revPBE+D3 predicts that LuCd4O10B3 (space group Cm) has a calculated VBM–CBM gap of 2.1 eV. vdW-DF-cx gives Cr3Ir (space group Pm-3n) a formation energy of -0.1 eV/atom. r2SCAN+D3 gives tetragonal thallium monosulfide (space group I4/mcm) a formation energy of -0.3 eV/atom. Measurements on it find a formation enthalpy of -52.72 kJ/mol (298 K). PBE+D3 predicts that body-centered orthorhombic beryllium hydride has an elastic modulus C33 of 97.3 GPa, an elastic modulus C44 of 34.5 GPa and an elastic modulus C66 of 27.8 GPa.